BKS (force field) run on alpha-cristobalite silicon(IV) oxide, (0 0 1)-oriented surface, d_slab = 7.0 Å finished: surface energy = 3.12 J/m² [measured: SiO2 (amorphous): mean surface energy 0.26 J/m² (siloxane (Si-O-Si) surface)]